{"compound": "MoIr", "space_group": "#123", "method": "HSE06", "remark": "without LO-TO splitting", "highest phonon wavenumber at q = 0 (without LO–TO splitting) [1/cm]": 166}
{"compound": "Cd2Zn3S2Te3", "space_group": "R3m", "system": "+2.4% biaxial strain in the (0001) plane", "method": "PET-OMat-S+D3(BJ) (machine-learned potential)", "remark": "without LO-TO splitting", "highest phonon wavenumber at q = 0 (without LO–TO splitting) [1/cm]": 306}